First-principles data

According to PET-OMat-S (machine-learned potential), tetragonal RhZn2Al [I-4m2, tetragonal] has an energy of formation of -0.45 eV per atom.
According to PET-MAD-S 1.6 (machine-learned potential), hexagonal KAgTe [P-6m2, hexagonal] has an energy of formation of -0.78 eV per atom.
According to HSE06+D3(BJ), monoclinic ZrTiSe6 [Pm, monoclinic] has an energy of formation of -1.11 eV per atom.
According to hybrid DFT (HSE06), rhombohedral GdScO2 [R-3m, rhombohedral] has an energy of formation of -2.96 eV per atom.
According to RPA@r2SCAN, trigonal Mg2SeTe [P3m1, trigonal] has an energy of formation of -1.28 eV per atom.
According to hybrid DFT (HSE06), SnGe3Si8 [P3m1] (remark: doubtful: it includes the strain energy of another functional's geometry) has an energy of formation of 0.07 eV per atom.
According to AM05, MgB2C2 [Pnnm] has an energy of formation of -0.12 eV per atom.
According to PET-OMAD-S (machine-learned potential), tetragonal Al4PAs2Sb [P-42m, tetragonal] has an energy of formation of -0.35 eV per atom.
At the vdW-DF3-opt1 level, cubic Ca2ZnGa [Fm-3m, cubic] shows an energy of formation of -0.41 eV per atom.
According to DFT (LDA), orthorhombic Pb2CuS3 [Immm, orthorhombic] has an energy of formation of -0.46 eV per atom.
At the DFT (r2SCAN) level, tetragonal HfZr3Ta4N4 [I4mm, tetragonal] shows an energy of formation of -1.26 eV per atom.
According to r2SCAN+rVV10, rhombohedral Sr2BiSbO6 [R-3, rhombohedral] (remark: doubtful: it includes the strain energy of another functional's geometry) has an energy of formation of -2.34 eV per atom.